First-principles data

r²SCAN run on Ba2TiO4 (dibarium titanate) (space group Cmcm) finished: magnetization M = 0.00 μ_B/atom